formula; space group; case; theory; remark; result
otherwise H-covered Ge(110); -; reaction H2Se(g) → SeH* + H* (dissociative adsorption) at two bonded surface atoms (bare Ge and bare Ge), 1.36 nm² cell; HSE06-D3(BJ)//r2SCAN+rVV10 with a CCSD(T) cluster correction; not checked against measurements; "adsorption energy prior to reaction, negative for binding -0.75 eV; reaction energy from separated reactants to product -2.15 eV"
a-InZnO (In:Zn = 5:1); -; "O atom (bonded to 4 In; 2.62 Å from the defect) at interstitial H (charge +1; as a hydroxyl; nearest metals In at 2.4 Å, In at 2.5 Å, In at 2.6 Å, In at 2.8 Å and In at 3.3 Å)"; LAK on r2SCAN geometries; "such values missed their lab check; a learned potential made the glass"; C_Q(¹⁷O) 1.43 MHz
isolated neutral Ni–Sb atom pair; -; lowest-lying state found, classical elastic scattering, repulsive part of the interaction, Sb initially at rest, vs. Ni lab kinetic energy; scalar-relativistic r2SCAN; not checked against measurements; "stopping cross section due to elastic nuclear collisions at 148 eV 281 eV Å²; stopping cross section due to elastic nuclear collisions at 445 eV 544 eV Å²; stopping cross section due to elastic nuclear collisions at 1482 eV 984 eV Å²; stopping cross section due to elastic nuclear collisions at 4446 eV 1570 eV Å²"
Al(CH3)I2 surface species on an Al3Ta(110) slab with aluminum termination; -; -; r2SCAN+rVV10//rev-vdW-DF2; the same calculation in rev-vdW-DF2 missed its lab check; "adsorption energy (negative values indicate binding) -2.31 eV; ΔE_form (ref. Al(s), CH4(g), HI(g), H2(g)) -3.63 eV"
reaction Ru(tmm)(CO)3* → Ru(CH2C(CH)CH2)(CO)3* + H* on Al-terminated RuAl(100); -; tmm: trimethylenemethane; RPBE//rev-vdW-DF2; -; "activation energy from the adsorbed reactant 1.46 eV; apparent activation barrier, referenced to the gas-phase reactant 1.20 eV"
gas-phase reaction SiH3OCH(CH2N(CH3)2)(CH3) → SiHOCH(CH2N(CH3)2)(CH3) + H2; -; -; optB88-vdW//PBE0-D3(BJ); not checked against measurements; reaction enthalpy at 298 K 108.5 kJ mol⁻¹
amorphous InGaZnO_x (In/Ga/Zn molar ratio 2/3/1); -; "O atom (bonded to 2 In and 2 Ga; 3.59 Å from the defect) at interstitial H (charge -1; as a hydroxyl; nearest metals Zn at 2.5 Å, Ga at 2.6 Å, In at 2.8 Å, In at 2.9 Å and In at 3.0 Å)"; r²SCAN; "such values missed their lab check; a learned potential made the glass; metals trap two of the electrons, and in HSE06 such forms are almost never as stable as charge +1; includes a lasting rearrangement of the glass; the sign means little, as η is near 1"; "C_Q(¹⁷O) -3.08 MHz; electric field gradient asymmetry parameter 0.90"
polar orthorhombic (Pca21) HfO2 with Ca on 3.12% of the cation sites and compensating vacancies on 1.56% of the O sites; -; (111) film, equibiaxial strain +1%, one SQS realization, cell contents Hf31CaO63; r2SCAN+rVV10; not checked against measurements; "unit-cell parameter a 5.258 Å; b 5.044 Å; c-axis lattice constant 5.079 Å"
pristine Cu(111); -; "bis(ethylcyclopentadienyl)ruthenium adsorbed on a full inhibitor layer of ethanol (bound by EtOH → C2H5O* + ½ H2; 4.7 per nm²), less one molecule per cell,, supercell area of 1.48 nm²"; transition-state theory on r2SCAN+rVV10; "not checked against measurements; with estimated vibrations"; "molecular desorption activation energy from the local Arrhenius slope at 250 °C 0.66 eV; log10 of the pre-exponential factor for molecular desorption in s⁻¹ at 250 °C 18.2; decadic logarithm of the molecular desorption rate constant in s⁻¹ at 150 °C 10.4; decadic logarithm of the molecular desorption rate constant in s⁻¹ at 250 °C 11.9; decadic logarithm of the molecular desorption rate constant in s⁻¹ at 350 °C 12.9"
bare Mo(110) surface; -; "S atom (in C2H5S; bonded to C, and to 3 Mo of the surface) of the adsorbed product of the step EtSH → SEt* + H* (EtSH dissociates at a bond to H), adsorbed at a surface density of 0.89 × 10¹⁴ per cm²"; r2SCAN ΔSCF on r2SCAN+rVV10 geometries; "not checked against measurements; the product may have lower forms"; "core-level S 2p3/2 binding-energy shift (relative to S bonded to H and C in gaseous EtSH, after adding the adsorbate-free surface's work function) -1.78 eV; initial-state part of the S 2p3/2 shift (relative to S bonded to H and C in gaseous EtSH, after adding the adsorbate-free surface's work function) 1.90 eV; final-state (screening) part of the S 2p3/2 shift (relative to S bonded to H and C in gaseous EtSH, after adding the adsorbate-free surface's work function) -3.68 eV"
dissociation of SiH(OSiH3)⁻ into Si(OSiH3)⁻ and H in the gas phase; -; -; ωB97M-V//ωB97X-D3(BJ); not checked against measurements; dissociation energy at 0 K 3.12 eV
gas-phase negative ion formation via e⁻ + CHClBr2 → CHBr2 + Cl⁻; -; -; CCSD(T)//ωB97X-D3(BJ); not checked against measurements; thermodynamic energy threshold E_thr at 0 K -0.37 eV
gaseous NiCl2(C2H4); -; name: dichloro(ethylene)nickel; binary-encounter-Bethe (BEB) theory on Hartree-Fock orbitals with an ωB97M-V threshold; "not checked against measurements; Hartree-Fock's electronic state may differ from DFT's"; "peak total electron-impact ionisation cross-section 13.5 Å²; electron kinetic energy at the ionisation cross-section peak (E_peak) 76 eV"
α-quartz GeO2; P3121; Hf on Ge's site, in its lowest form at each charge; HSEsol; not checked against measurements; "charge-state transition level (0/+1) referenced to the VBM 0.15 eV; pressure coefficient of ε(+1/0) − EV 37 meV/GPa; rate of change with pressure of EC − ET for the (+1/0) level 8 meV/GPa"
gaseous Si(OCH3)3(CHCH2CH3); -; -; ωB97X-D3(BJ); -; electric dipole moment 0.99 D
CNH on Si-terminated tetragonal MoSi2(112); -; -; rev-vdW-DF2; -; "q_Bader(ads) -2.08 e; change in work function due to adsorption of one adsorbate per 1.24 nm² -0.23 eV; highest-frequency harmonic mode of the adsorbate 3344 cm-1"